At the r2SCAN level, Cu2O, doped with 10^18 cm⁻³ Li, grown at 600 °C with anion share 0.2 and 10^−2 bar of hydrogen, annealed at 400 °C (remark: hydrogen from H2 or its compound with the anion, whichever gives it the lower chemical potential) shows an acceptor level of 0.145 eV and a log10 of the compensating charge per cm³ of 13.69.